DFT results

Crystal	Symmetry	Method	Shear modulus of elasticity [GPa]	Tensile modulus [GPa]
Ti2WO7	#12	r2SCAN+U	73	189